Calculated properties

We ran PBEsol on orthorhombic TiSiO₄ [F222, No. 22] and found that its volume per atom is 16.7 Å³ per atom. We ran WC on PtCu4 [Immm] (+2.4% biaxial strain in the (001) plane) and found that its DOS within ~0.2 eV of EF is 0.347 states/eV per atom. When CdAl2Te4 [I-4] (at 4 GPa) is calculated with SevenNet-l3i5 (machine-learned potential), the volume per atom is 30.2 Å³ per atom. When orthorhombic CuInF₄ [Cmmm, No. 65] is calculated with PBEsol, the volume per atom is 13.7 Å³ per atom. We ran PBEsol+D3 on a sheet of GaTe and found that its electron effective mass m* is 0.27 m_e. When hexagonal Ni₃Cu₃Sn₂ [P-6m2, No. 187] ([11-20], [1-100] shear strain component = +4.5%) is calculated with PBEsol, the nearest-neighbor distance averaged over all atoms is 2.547 Å, the minimum distance from Sn to its nearest neighbors is 2.620 Å and the maximum first-shell Sn–neighbour separation r_max is 2.729 Å. When Hg2SeS [P-4m2] (-3.6% biaxial strain in the (100) plane) is calculated with PBE (remark: without LO-TO splitting), the highest-frequency Γ mode without LO–TO splitting is 223 cm^-1. We ran LDA on rhombohedral MgZnGe₂O₆ [R3, No. 146] (uniaxial strain ∥ [11-20]: +2.4%, transverse dimensions constant) (remark: doubtful) and found that its hole eff. mass (directional harmonic avg.) is 2.507 m_e. When chalcopyrite MgSiAs₂ is calculated with LDA, the hole eff. mass (directional harmonic avg.) is 0.199 m_e. When tetragonal SrZnTaO₄ [I4mm, No. 107] is calculated with r2SCAN, the formation energy is -2.49 eV per atom. When B2 CoAl [Pm-3m] is calculated with PBE, the volume per atom is 11.7 Å³ per atom. When orthorhombic Pb₃Si₅ [Pmm2, No. 25] (ε_biax = +1% in the (001) plane) is calculated with PBE, the volume per atom is 27.7 Å³ per atom.